Simulation summary

tetragonal NaAu$_2$PO$_4$ (I$\bar{4}$2m, No. 121); PBEsol; ΔE$_f$: -1.15 eV atom⁻¹
In2SnTe (I-42d); revM06; theoretical E$_{gap}$: 1.51 eV